First-principles data

r2SCAN+rVV10 predicts that Er-substituted Pbca HfO<sub>2</sub> (antipolar orthorhombic), Er/(all cations) = 6.25%, compensating O vacancy site fraction = 1.56% (in-plane lattice fixed to the polar phase's (001) plane at +2% biaxial strain, most stable orientation of this phase, one Hf<sub>30</sub>Er<sub>2</sub>O<sub>63</sub> special quasirandom structure) has an effective coordination number of Er of 6.9, a mean bond length of Er of 2.293 Å, an effective coordination number of Hf of 6.6, a mean bond length of Hf of 2.140 Å, an effective coordination number of O of 3.4 and a mean bond length of O of 2.144 Å.

r2SCAN+rVV10 gives an F atom (bonded to C) of intact adsorbed CF2 on amorphous HfO2 with 6.7 OH per nm² (coverage 0.84 per nm²) (remark: one small patch, and a learned potential made the glass; partly dissociated, with a bond stretched by over 18%; at best metastable, as a reacted form is lower; a bond of the surface opens) a bond length F-C of 1.36 Å and a height above the adsorbate-free surface's top heavy atom of -0.8 Å.

hybrid DFT (HSE06) gives a near-interface N vacancy complexed with 2 H atoms for Si<sub>3</sub>N<sub>4</sub> on the polar faces of Al<sub>0.25</sub>Ga<sub>0.75</sub>N (1.2 Å inside a-Si<sub>3</sub>N<sub>4</sub>, from interface 1, the metal face (0001) of Al<sub>0.25</sub>Ga<sub>0.75</sub>N against Si<sub>3</sub>N<sub>4</sub>) (remark: one site in one model; shallow levels aren't counted; the defect moves or rebonds away from this site) a stable charge with the Fermi level at the VBM of Al0.25Ga0.75N of 3 e and a stable charge with the Fermi level at the CBM of Al0.25Ga0.75N of -1 e.

optB88-vdW//rev-vdW-DF2 predicts that SiH2Cl adsorbed on Si-terminated NiSi2(111) precovered with 15.6 Ni per nm² (1.15 nm² cell) (remark: the same calculation in rev-vdW-DF2 missed its lab check on clean surfaces) has a formation energy (against SiH4(g), HCl(g) and H2(g)) of -2.34 eV and a change in adsorption energy from the clean surface (positive if weaker) of -0.76 eV.

r2SCAN+rVV10 gives the etch step (*O)2SiF2 + HF(g) + NH3(g) → (*O)SiF3 + *OH + NH3(g) (HF breaking the Si-O back bond, with NH3 as the proton's relay; once the site has reacted with 1 HF) on amorphous SiO2 with 1.4 free OH per nm² (at the Si that starts bonded to F at 1.58, F at 1.58, O at 1.59 and O at 1.61 Å, whose 1.59 Å bond breaks, 1.45 nm² cell) (remark: one patch of a glass that a learned potential made; one site of one small amorphous model; the surface is metastable, as it has a lower form) a theoretical gap of the thin slab with its surface states (before the step) of 6.00 eV.

harmonic transition-state theory on r2SCAN+rVV10//rev-vdW-DF2 predicts that the reaction SiHCl3* → SiCl3* + H* on Si-terminated IrSi(011) (axes b < a < c) precovered with 3.8 PF3 per nm² (1.57 nm² of surface per periodic cell) (remark: the same calculation in rev-vdW-DF2 missed its lab check on clean surfaces' barriers; may be too fast, as any rise to the separated fragments isn't counted) has a log10 of the forward rate constant in s⁻¹ (200 °C) of 9.2, a log10 of the forward rate constant in s⁻¹ (300 °C) of 9.6, a log10 of the forward rate constant in s⁻¹ (400 °C) of 9.8 and a log10 of the reaction probability per collision from the gas (300 °C, if the layer doesn't block it) of -3.3.

HISS predicts that Mo on Al's site in alpha-Al2O3 [R-3c] (net spin 1 μB at charge +2 and 2 μB at charge +1) (remark: such values missed their lab check) has an emission width at 0 K (electron capture at charge +2) of 0.79 eV and an emission width at 0 K (hole capture at charge +1) of 0.73 eV.

r2SCAN+rVV10 gives Ir(111)-supported Fe2 cluster (most stable of the structures adsorbed flat) a shortest Fe-Fe distance within the cluster of 2.69 Å, a shortest distance to a surface Ir atom of 2.43 Å, a net Bader charge on the cluster of 1.15 e, a net Hirshfeld spin moment on the cluster of 7.0 μB and an adhesion energy against the free cluster frozen in this shape (positive if bound) of 7.55 eV.

r2SCAN+rVV10 gives tetragonal (P42/nmc) HfO<sub>2</sub> with Se on 3.12% of the anion sites (Hf<sub>32</sub>O<sub>62</sub>Se<sub>2</sub> supercell, cell shape and volume relaxed to zero stress) (remark: the tetragonal cell is distorted, and is tetragonal only on average) a mean Born effective charge of Hf of 5.21 e, a mean Born effective charge of O of -2.63 e and a mean Born effective charge of Se of -1.64 e.

DFT (r2SCAN) gives an In atom (bonded to 5 O at 2.06 to 2.30 Å) in amorphous In2O3 (defect-free, quenched sample 5) (remark: such values missed their lab check, which had only other elements; a learned potential made the glass) a quadrupole coupling C_Q of ¹¹⁵In of 203 MHz and a field-gradient asymmetry η of 0.58.

LAK on r2SCAN geometries gives Ge (Fd-3m) with Ti on 1.56% of the Ge sites (6.8×10²⁰ cm⁻³) (periodic array of neutral dopants, at the undoped r2SCAN lattice, no spin-orbit coupling, conduction band edge taken at L) (remark: not checked against measurements) a shift on doping of the lowest level into which the conduction band edge splits of 0.030 eV, a spectral weight of the lowest level into which the conduction band edge splits of 79 %, a shift on doping of the second-lowest level into which the conduction band edge splits of 0.310 eV and a spectral weight of the second-lowest level into which the conduction band edge splits of 9 %.

HSE06 ΔSCF gives a Ga atom (bonded to 1 O at 1.84 Å, 1 F at 1.87 Å and 2 As at 2.45 to 2.54 Å; bonded to the added F; 0.6 Å into the In0.5Ga0.5As from the interface) at a Ga dangling bond (backed by two As and one O) with added F (charge 0; at the interface) in a stack of Al<sub>2</sub>O<sub>3</sub>-covered, cation-terminated In<sub>0.5</sub>Ga<sub>0.5</sub>As(001) (remark: atoms' shifts narrowly missed their lab check; one small model of the interface; the alloy is an ordered stand-in) a core-level Ga 2p binding-energy shift (relative to the same atom without the defect) of 0.48 eV.

DFT (r2SCAN) gives near-interfacial V_O defect with one N atom added, a-HfO<sub>2</sub> on a-SiO<sub>2</sub> (1.2 Å into the a-HfO<sub>2</sub> from interface 1) (remark: one site in one model; a nearby site is lower; a lower state of another sort isn't counted; a lower structure may be missing; the passivant doesn't stay bonded at the defect; includes a wider rearrangement of the stack; an unsure charge correction; not checked against measurements) a binding energy (positive if bound) relative to a free N atom (Fermi level at the VBM of amorphous HfO2) of 5.40 eV.

DFT (r2SCAN) predicts that a metal with a share of the trapped electrons at an O vacancy holding one H (charge -1; with two electrons trapped on metals) in amorphous In-Ga oxide (In:Ga = 1:1) (remark: such values missed their lab check; a learned potential made the glass; some sites may ionize in a larger cell; some sites aren't minima in HSE06; some sites include a lasting rearrangement of the glass; most sites are probably less stable than at charge +1) has a size of the quadrupole coupling C_Q of ⁷¹Ga (mean over 24 sites where that is Ga) of 22.7 MHz, a size of the quadrupole coupling C_Q of ⁷¹Ga (lowest of 24 sites where that is Ga) of 12.2 MHz, a size of the quadrupole coupling C_Q of ⁷¹Ga (highest of 24 sites where that is Ga) of 52.8 MHz, a scatter (1σ) of the size of the quadrupole coupling C_Q of ⁷¹Ga (over 24 sites where that is Ga) of 8.8 MHz, a size of the quadrupole coupling C_Q of ⁷¹Ga (mean over the 15 sites where it's bonded to 3 O) of 23.4 MHz and a size of the quadrupole coupling C_Q of ⁷¹Ga (mean over the 6 sites where it's bonded to 4 O) of 18.3 MHz.

DFT (r2SCAN) predicts that amorphous W<sub>4</sub>N with one added Hf atom (relaxation started from the biggest holes in the network, averaged over sites) (remark: this method missed its lab check; a learned potential made the glass; the glass settled further at some sites; single hops understate the barrier to diffusion) has a barrier of the easiest single hop of 3.19 eV and a solution energy at the easiest hop's saddle (against bulk Hf) of 3.06 eV.

HSE06+D3(BJ)//r2SCAN+rVV10 gives a single W adatom on bare monoclinic ZrO2(-111) (unreacted with the surface) (remark: the same calculation in r2SCAN+rVV10 missed its lab check; rests on an intact structure that is metastable against reacting with the surface) a binding energy against the free atom (positive if bound) of 2.44 eV.